Calculated properties

copper dialuminide (No. 63) by r²SCAN+SOC → electronic DOS in a window of about ±0.2 eV centered on the Fermi energy 0.331 states/eV per atom